We ran r2SCAN on B2 LuZn (Pm-3m) and found that its ΔEf is -0.38 eV per atom.
When BaCdGe (P63/mmc) is calculated with r2SCAN, the ΔEf is -0.58 eV per atom.
When Na3OCl (Pm-3m) is calculated with HSE06, the ΔEf is -1.50 eV per atom.
We ran PBE on Na8LiTe (P4/nmm) (spin polarisation off) and found that its ΔEf is -0.28 eV per atom.
We ran r2SCAN+rVV10 on Hf2OsTe2 (R3m) and found that its ΔEf is -0.37 eV per atom.
When Au3AsSe (R3m) is calculated with r2SCAN+D4, the ΔEf is -0.05 eV per atom.
When TiVW2C4 (P-3m1) is calculated with r2SCAN, the ΔEf is -0.42 eV per atom.
We ran r2SCAN on KInAt4 (Pnna) and found that its ΔEf is -0.83 eV per atom.
We ran HSE06 on Ba3Er2O6 (Cmcm) and found that its ΔEf is -3.10 eV per atom.
We ran r2SCAN on CoBe4B (F-43m) and found that its ΔEf is 0.11 eV per atom.
When ZnPt2RhO6 (Cmmm) is calculated with r2SCAN, the ΔEf is -0.86 eV per atom.
We ran r2SCAN on Y5Sc3O12 (P-1) and found that its ΔEf is -3.82 eV per atom.
When Lu2CuNbO6 (Pnnm) is calculated with r2SCAN, the ΔEf is -3.02 eV per atom.
When Cs2CrTe2 (P42/mcm) is calculated with r2SCAN, the ΔEf is -0.89 eV per atom.
When Cs2PbI2Cl2 (I4/mmm) is calculated with PBE, the ΔEf is -1.47 eV per atom.
We ran r2SCAN on Cs2PbSn (C2/c) and found that its ΔEf is -0.40 eV per atom.